Crystal	Symmetry	Case	Functional	Remark	Result
Au$_2$In$_2$Sn	P3m1	-	DFT (PBEsol)	-	volume per atom 23.8 A^3/atom
LaAg$_2$AlPb	P4/mmm	2/2 superlattice	MS-PBEl	doubtful: it includes the strain energy of another functional's geometry	enthalpy of formation -0.37 eV per atom
CrB4	Pnnm	-	HSE06 hybrid DFT	-	average DOS within approximately ±0.4 eV of the Fermi level 0.065 states/eV per atom
Zr4Mn	I4/m	-	BEEF-vdW	-	enthalpy of formation -0.04 eV per atom